trigonal Tl₂MoF₆ in P3̄m1, No. 164 was studied in r²SCAN+U, where its absolute local spin moment on Mo including SOC equals 1.11 μB and its total spin magnetic moment with spin-orbit coupling equals 1.99 μB per formula unit.
Within r²SCAN+rVV10, triclinic Te₂S₃Cl in P1̄, No. 2 is found to have an average Te Bader charge of 1.01 e, an average S Bader charge of -0.47 e and an average Cl Bader charge of -0.60 e.
Within r²SCAN+SOC, triclinic C₁₈H₁₅BrNO₃P in P1̄, No. 2 is found to have a r²SCAN energy gap with spin-orbit interaction of 3.97 eV.
Within DFT-r2SCAN, Sr5Pd3 in I4/mcm is found to have an average Sr Bader charge of 1.16 e and an average Pd Bader charge of -1.91 e.
triclinic C₈H₁₆Mn₃N₆O₁₆ in P1̄, No. 2 was studied in r²SCAN+U+rVV10, where its C11 equals 57.7 GPa, its C12 equals 32.5 GPa, its C13 equals 27.0 GPa, its C22 equals 32.8 GPa, its C23 equals 27.7 GPa and its C33 equals 104 GPa.
rhombohedral MgInGaO₄ in R3m, No. 160 was studied in DFT-r2SCAN, where its B/G ratio equals 2.52, its speed of longitudinal sound waves equals 6.80 km s⁻¹, its transverse sound velocity equals 3.46 km s⁻¹, its Debye sound velocity v_D equals 3.88 km s⁻¹, its Debye temperature θ_D equals 510 K and its amorphous limit of the lattice thermal conductivity equals 1.5 W/mK.
Within DFT-r2SCAN, orthorhombic Y₂Ir₂Sn in Immm, No. 71 is found to have a reflectance at a wavelength of 450 nm of 43 %, a reflectance at a wavelength of 550 nm of 41 %, a reflectance at a wavelength of 633 nm of 45 % and a reflectance at a wavelength of 650 nm of 46 %.
orthorhombic CaNi₆Zn₆ in Immm, No. 71 was studied in DFT-r2SCAN, where its elastic shear modulus equals 54.6 GPa, its Young's modulus E equals 144 GPa, its Poisson's ratio σ equals 0.32, its density equals 7.60 g cm⁻³, its bulk modulus under hydrostatic loading equals 131 GPa and its universal anisotropy index A^U equals 0.44.